CuC6F5 (Cmcm, orthorhombic) | HSE06+BSE | exciton binding energy (lowest direct state): 1.452 eV | EX (lowest bright state): 2.691 eV | 589 nm refractive index with excitonic contributions included: 2.012
CH3Br (P21/c, monoclinic), on the lattice of CH3Cl | HSE06+BSE | exciton binding energy (lowest direct state): 1.854 eV | EX (lowest bright state): 4.105 eV | 589 nm refractive index with excitonic contributions included: 1.853
Cs2TlBr3 (Immm, orthorhombic) | HSE06+BSE | exciton binding energy (lowest direct state): 1.155 eV | EX (lowest bright state): 3.575 eV | 589 nm refractive index with excitonic contributions included: 2.030
ilmenite-type ZnTiO3, -1% uniaxial strain along [0001] | HSE06+BSE | exciton binding energy (lowest direct state): 0.418 eV | EX (lowest bright state): 4.468 eV | 589 nm refractive index with excitonic contributions included: 2.399